Computed values

Compound  Space group  Method  Average distance between Ta and its 2 nearest neighbours [Å]
ZrTa5NiGe2  No. 38  r2SCAN  2.642